First-principles data

Formula  Space group  Method  net magnetic moment μ [μ_B/atom]
tetragonal Fe2Pt3Ni  P4/mmm  DFT-HSE06  1.49